formula, symmetry, theory, result
Pd4CuIn3, P4/mmm, DFT-r2SCAN, Pd 4d PDOS at E_F (states/eV/Pd atom) 0.21; Cu 3d PDOS at E_F (states/eV/Cu atom) 0.12; In 5s PDOS at E_F (states/eV/In atom) 0.067; In 5p PDOS at E_F (states/eV/In atom) 0.29
Tl2DyBiSe4, P2/m, r2SCAN+rVV10, E_form -1.05 eV/atom
Ga₉La₂Pd₃, C2/c, DFT-r2SCAN, average Bader charge of La 1.37 e; average Bader charge of Pd -0.87 e; average Bader charge of Ga -0.01 e
Y2ScSe3, Immm, DFT-r2SCAN, shear modulus 38.7 GPa; elastic modulus (E) 101 GPa; Poisson's ratio 0.30; crystallographic density D_x 5.59 g/cm³; K 84.8 GPa; A^U 3.2
BaPt2SnSb, P4/nmm, DFT-r2SCAN, Drude plasma energy ħΩ_p 4.55 eV; r.m.s. Fermi speed 6.31 ×10⁵ m/s; product of resistivity and mean free path 16.2 ×10⁻¹⁶ Ω m²; lowest Drude plasma frequency 3.74 eV; highest plasma frequency ω_p in any direction 4.91 eV; best-axis ρλ 13.4 ×10⁻¹⁶ Ω m²
AgSScSe₂Sr, Cmcm, DFT-r2SCAN, C44 21.5 GPa; C55 28.8 GPa; C66 35.1 GPa
Br₂Cl₆Li₆Mg, Fm-3m, DFT-r2SCAN, E_form -1.99 eV/atom
Hf4ZnIn2, Cmmm, DFT-r2SCAN, density of states at the Fermi level with spin-orbit coupling 0.60 per eV per atom
C₁₆H₁₂Cu₂HgI₄N₂S, C2/c, r2SCAN+rVV10, Bader volume averaged over I sites 47.6 Å3
CaAg3Al2, Cmmm, DFT-r2SCAN, E_form -0.28 eV/atom
Au₇Ca₂Zn₁₂, P-3, DFT-r2SCAN, Ca 3d PDOS at E_F (states/eV/Ca atom) 0.41; Au 5d PDOS at E_F (states/eV/Au atom) 0.049; Zn 3d PDOS at E_F (states/eV/Zn atom) 0.005
InO₆RhSb, P-31c, DFT-r2SCAN, Drude plasma energy ħΩ_p 1.16 eV; r.m.s. Fermi speed 1.38 ×10⁵ m/s; product of resistivity and mean free path 54.2 ×10⁻¹⁶ Ω m²; lowest Drude plasma frequency 0.88 eV; highest plasma frequency ω_p in any direction 1.28 eV; best-axis ρλ 48.5 ×10⁻¹⁶ Ω m²
C₂H₆N₈O₄, P-1, r2SCAN+rVV10 shifted to the HSE06 gap, principal refractive index at 589 nm (27° from a) 1.43; index of refraction at 589 nm for light polarized 34° from the c-axis 1.87; refractive index at 589 nm nearly normal to the ac plane 1.92
F₉Ni₂PbTl₃, P-3m1, r2SCAN+U, electron effective mass m* 0.82 m0
Cu₂InLaO₄, P-3m1, DFT-r2SCAN, bulk-to-shear modulus ratio 4.85; compressional wave velocity 5.05 km s⁻¹; transverse sound velocity 2.03 km s⁻¹; mean sound velocity v_m 2.30 km s⁻¹; Debye temperature 272 K; amorphous limit of the lattice thermal conductivity 0.80 W/(m·K)
B₂NdRh₃, P6/mmm, DFT-r2SCAN, NN Rh–B separation 2.22 angstrom; NN Nd–Nd separation 3.12 angstrom